First-principles data

Crystal  System  Theory  Remark  Result
amorphous mixed oxide of indium, gallium and zinc in the atomic proportions 3:1:2  Zn atom (bonded to 4 O and 1 H; to 5 O without the defect; 1.95 Å from the defect) at an O vacancy holding one H (charge +1; as H on metal; the missing O was bonded to 1 In and 3 Zn; nearest metals Zn at 2.0 Å, In at 2.1 Å, Zn at 2.4 Å, Zn at 2.5 Å and Zn at 3.4 Å)  r²SCAN  not checked against measurements; a learned potential made the glass; without the cell's charged background, about 0.2 eV higher per unit of positive charge; with the core hole its sign may differ  Zn 1s binding energy shift in the initial-state approximation, relative to the Zn mean in the pristine film 0.37 eV; initial-state Zn 1s core-level binding energy shift relative to the same atom in the defect-free structure 0.54 eV
the gas-phase reaction TeH(OH) → Te + H2O  -  PBE0-D3(BJ)  -  absolute value of the TS imaginary frequency 1492 1/cm; r‡(Te···H), breaking 1.757 angstrom; r‡(Te···O), breaking 2.159 angstrom; d_TS(O-H), forming bond 1.392 angstrom
gaseous GaH(NH2)  name: amidohydridogallium  ωB97M-V//ωB97X-D3(BJ)  -  ΔE for cation relaxation from the neutral equilibrium structure -1.26 eV; ΔE for anion relaxation from the neutral equilibrium structure -0.42 eV
short-circuited capacitor of tetragonal P4mm BaTiO3(001) with Ni-terminated NiAl(001) electrodes  16 cation planes thick, ending in TiO2 below and BaO above, CsCl-type NiAl strained to fit the film, abrupt single-domain model, polarized toward the top interface  RPBE on r2SCAN+rVV10 geometries  the same calculation in HSE06 missed its lab check; a band edge is near the Fermi level in r2SCAN+rVV10, so carriers may spill into the film  electron Schottky barrier height with polarization pointing away from the interface 0.21 eV; conduction-band offset from the electrode Fermi level (P toward the interface) 0.20 eV; hole injection barrier at the electrode from which the polarization points away 1.70 eV; p-type SBH (polarization into the interface) 1.70 eV